alpha-quartz SiO2 (space group P3221), Zr on Si's site next to interstitial Li, net spin 1 μB at charge 0 and 0 μB at charge -1
functional: DD-r2SCAN
remark: a lower electronic state was found; one vibration describes it poorly; such values missed their lab check
Huang–Rhys factor S for relaxation in charge state 0 from the geometry of charge state -1: 67
accepting-mode phonon energy ħΩ for charge state 0, along the 0/-1 configuration coordinate: 58 meV
Huang–Rhys factor S for relaxation in charge state -1 from the geometry of charge state 0: 57
accepting-mode phonon energy ħΩ for charge state -1, along the 0/-1 configuration coordinate: 41 meV
emission linewidth at 0 K for hole capture by the -1 charge state: 0.55 eV